With optB88-vdW, we obtain for YInSSe (R3m, No. 160) a hole conductivity effective mass (directional harmonic mean) of 0.306 mₑ.

With DFT-LDA, we obtain for CdSc2SeTe3 (P1) a hole conductivity effective mass (directional harmonic mean) of 1.534 mₑ, a Voigt–Reuss–Hill shear modulus of 8.08 GPa, a Young's modulus (Voigt–Reuss–Hill average) of 21.95 GPa, a Hill-averaged Poisson ratio of 0.358 and a longitudinal sound velocity vl (polycrystalline) of 2.738 km s⁻¹.

With GGA-PBEsol, we obtain for Ba3Sr3P3ICl2 (Cm, No. 8) (remark: doubtful: two programs disagree under PBEsol) a hole conductivity effective mass (directional harmonic mean) of 1.968 mₑ.

With LAK, we obtain for CsHgBrCl2 (P2_1/m, No. 11) (remark: doubtful) a hole conductivity effective mass (directional harmonic mean) of 2.477 mₑ.

With r²SCAN, we obtain for Mg2CdZnO4 (P3m1, No. 156) a hole conductivity effective mass (directional harmonic mean) of 1.260 mₑ.

With DFT-LDA, we obtain for K2H2Se (C2/c, No. 15) (remark: doubtful) a hole conductivity effective mass (directional harmonic mean) of 2.514 mₑ.

Calculations on RaAl2H6 (R3m, No. 160) with r2SCAN+SOC (remark: doubtful) yield a hole conductivity effective mass (directional harmonic mean) of 1.310 mₑ.

With HSE, we obtain for Pb2NiF6 (P-3, No. 147) a hole conductivity effective mass (directional harmonic mean) of 2.250 mₑ and a maximum local spin moment of 1.803 μ_B.

Calculations on Rb2CrH5 (P4/mmm, No. 123) with GGA-PBEsol (remark: not the ground state; doubtful) yield a hole conductivity effective mass (directional harmonic mean) of 6.800 mₑ.

Calculations on Al2In2P3Sb (Pmm2, No. 25) with MGGAC (remark: doubtful) yield a hole conductivity effective mass (directional harmonic mean) of 0.404 mₑ.

Calculations on CsRbThPbS4 (P2/m) with r2SCAN+SOC yield a hole conductivity effective mass (directional harmonic mean) of 0.665 mₑ and an excess enthalpy over a mechanical mixture of P2/m Rb2ThPbS4 and P2/m Cs2ThPbS4 of -5.418 meV/atom.

With rev-vdW-DF2, we obtain for ScKF4 (P4/mmm, No. 123) (remark: doubtful) a hole conductivity effective mass (directional harmonic mean) of 2.253 mₑ.

Calculations on NaInS2 (P-3m1) with WC+SOC yield a hole conductivity effective mass (directional harmonic mean) of 0.689 mₑ.

Calculations on B3N2P (R32, No. 155) with GFN1-xTB (tight binding) yield a hole conductivity effective mass (directional harmonic mean) of 2.234 mₑ, a Voigt–Reuss–Hill shear modulus of 39.07 GPa, a Young's modulus (Voigt–Reuss–Hill average) of 96.94 GPa, a C11 of 361.9 GPa and a C12 of 64.31 GPa.

With mBJ, we obtain for TlVF6 (R-3m, No. 166) a hole conductivity effective mass (directional harmonic mean) of 2.245 mₑ.

Calculations on LaAgO3 (Ama2, No. 40) with HLE16 yield a hole conductivity effective mass (directional harmonic mean) of 3.321 mₑ.

Calculations on Mg2Hg4Se3S3 (P1, No. 1) with GGA-PBEsol yield a hole conductivity effective mass (directional harmonic mean) of 0.177 mₑ, a Voigt–Reuss–Hill shear modulus of 14.95 GPa, a Young's modulus (Voigt–Reuss–Hill average) of 41.03 GPa, a Hill-averaged Poisson ratio of 0.373 and a longitudinal sound velocity vl (polycrystalline) of 3.419 km s⁻¹.

With r²SCAN, we obtain for Na2MgZnB2N4 (C222) a hole conductivity effective mass (directional harmonic mean) of 1.266 mₑ and a maximum zone-centre phonon frequency ω_max of the modelled cell of 1729 cm⁻¹.

Calculations on Cs2La2ZnCdTe6 (Amm2, No. 38) with DFT-LDA yield a hole conductivity effective mass (directional harmonic mean) of 0.455 mₑ.

Calculations on MgLu2O4 (Cmce) with HLE17 (remark: doubtful) yield a hole conductivity effective mass (directional harmonic mean) of 1.272 mₑ.

Calculations on Rb4SSe (P4/mmm, No. 123) with MS-B86bl (remark: doubtful) yield a hole conductivity effective mass (directional harmonic mean) of 3.429 mₑ.

Calculations on Na2Mg2SbP (P4/nmm, No. 129) (2 + 2 superlattice) with optB88-vdW yield a hole conductivity effective mass (directional harmonic mean) of 0.465 mₑ.

Calculations on AlAsSiS (P3m1, No. 156) with TASK yield a hole conductivity effective mass (directional harmonic mean) of 0.590 mₑ.

Calculations on La5NaS8 (I-4) with SCAN (remark: doubtful) yield a hole conductivity effective mass (directional harmonic mean) of 0.701 mₑ.